SrHfO₃ [Pnma, orthorhombic] / PBE / ρ: 7.48 g/cm^3 / energy relative to competing phases: -45 meV atom⁻¹ / cohesive energy (E_coh): 6.81 eV per atom; vs expt.: density 7.6 g/cm³ (orthorhombic perovskite)
MnSbF₈ [Cmcm, orthorhombic] / r²SCAN+U+rVV10 / ρ: 3.90 g/cm^3 / energy relative to competing phases: 38 meV atom⁻¹
double perovskite LiSr₂OsO₆ / r2SCAN / ρ: 6.45 g/cm^3 / energy relative to competing phases: -46 meV atom⁻¹ / cohesive energy (E_coh): 5.27 eV per atom / density of states at the Fermi level: 0.37 per eV per atom
KIn₂F₇ [Cmmm, orthorhombic] / r2SCAN / ρ: 4.91 g/cm^3 / energy relative to competing phases: 29 meV atom⁻¹ / cohesive energy (E_coh): 4.05 eV per atom; vs expt.: KIn2F7 (P21/m): density 4.58 g/cm³ (single crystal, measured density)
Zn₂Al₂TaN₅ [Cmc2₁, orthorhombic] / r2SCAN / ρ: 6.20 g/cm^3 / energy relative to competing phases: 29 meV atom⁻¹ / cohesive energy (E_coh): 5.24 eV per atom
LiTlZn₂Se₄ [I4̄2m, tetragonal] / r²SCAN+rVV10 / ρ: 5.61 g/cm^3 / energy relative to competing phases: 4 meV atom⁻¹ / cohesive energy (E_coh): 3.04 eV per atom
Ba2SiO4 [P21/m] / PBE / ρ: 4.68 g/cm^3 / energy relative to competing phases: 48 meV atom⁻¹ / cohesive energy (E_coh): 5.91 eV per atom; vs expt.: Ba2SiO4 (Pnma): density 5.48 g/cm³ (Eu2+-activated phosphor)
K₄V₇SbO₂₀ [Pc, monoclinic] / r²SCAN+U / ρ: 3.30 g/cm^3 / energy relative to competing phases: 22 meV atom⁻¹
PbAlF7 [Cmme] / r²SCAN+rVV10 / ρ: 5.86 g/cm^3 / energy relative to competing phases: 47 meV atom⁻¹ / cohesive energy (E_coh): 4.31 eV per atom
BiPO4 [P4/nbm] / r2SCAN / ρ: 7.13 g/cm^3 / energy relative to competing phases: 108 meV atom⁻¹ / cohesive energy (E_coh): 4.82 eV per atom; vs expt.: BiPO4 (P21/m): density 6.323 g/cm³
Ag₂PtBr₆ [R3̄, rhombohedral] / r²SCAN+rVV10 / ρ: 6.31 g/cm^3 / energy relative to competing phases: -41 meV atom⁻¹ / cohesive energy (E_coh): 2.78 eV per atom
CsKV₂F₆ [P6₃/mmc, hexagonal] / r²SCAN+U / ρ: 4.05 g/cm^3 / energy relative to competing phases: 44 meV atom⁻¹
CsRbCl₂ [Fm3̄m, cubic] / PBE / ρ: 3.45 g/cm^3 / energy relative to competing phases: 63 meV atom⁻¹ / cohesive energy (E_coh): 3.02 eV per atom
alpha-NaMnO₂ / r²SCAN+U / ρ: 4.23 g/cm^3; vs expt.: NaMnO2 (β, Pmmn): density 4.2 g/cm³
SrCoF₅ [C2/c, monoclinic] / r²SCAN+U / ρ: 3.63 g/cm^3
cubic BaF₂ [Fm3̄m, cubic] / r2SCAN / ρ: 4.90 g/cm^3 / energy relative to competing phases: -848 meV atom⁻¹ / cohesive energy (E_coh): 5.45 eV per atom; vs expt.: density 4.88 g/cm³ (single crystal), cohesive energy 5.31 eV per atom (heats of formation)
Ca₂IrH₅ [I4mm, tetragonal] / r2SCAN / ρ: 4.90 g/cm^3 / energy relative to competing phases: -69 meV atom⁻¹ / cohesive energy (E_coh): 3.59 eV per atom; vs expt.: Ca2IrH5 (fluorite-type metal lattice, Fm-3m): density 4.8 g/cm³
EuLuCuSe3 [Cmcm] / r²SCAN+rVV10 / ρ: 7.63 g/cm^3 / energy relative to competing phases: -24 meV atom⁻¹ / cohesive energy (E_coh): 4.95 eV per atom
Ta₃VOs₂Ge₃ [Ima2, orthorhombic] / r2SCAN / ρ: 14.40 g/cm^3 / energy relative to competing phases: -20 meV atom⁻¹ / cohesive energy (E_coh): 6.62 eV per atom / density of states at the Fermi level: 0.26 per eV per atom
AgCuF6 [R-3] / r2SCAN / ρ: 4.75 g/cm^3 / energy relative to competing phases: 1 meV atom⁻¹ / cohesive energy (E_coh): 2.92 eV per atom
LiBe₂BO₄ [Pc, monoclinic] / PBE / ρ: 2.89 g/cm^3 / energy relative to competing phases: 44 meV atom⁻¹ / cohesive energy (E_coh): 5.99 eV per atom
Ag₂MgFe₂S₅ [Cm, monoclinic] / r2SCAN / ρ: 3.99 g/cm^3 / energy relative to competing phases: 53 meV atom⁻¹ / cohesive energy (E_coh): 3.79 eV per atom
KAgMnO₃ [P2₁/m, monoclinic] / r²SCAN+U / ρ: 4.42 g/cm^3
KYTe₂ [R3̄m, rhombohedral] / r²SCAN+rVV10 / ρ: 4.55 g/cm^3 / energy relative to competing phases: -161 meV atom⁻¹ / cohesive energy (E_coh): 4.23 eV per atom